Simulation summary

MnCo₂In₄ in P4/mmm by DFT-r2SCAN -> largest local moment 3.70 μ_B, spontaneous magnetization 0.00 T, unsigned degree of spin polarisation at EF 0.00 %, energy change from FM to the most stable non-FM ordering -76 meV per magnetic atom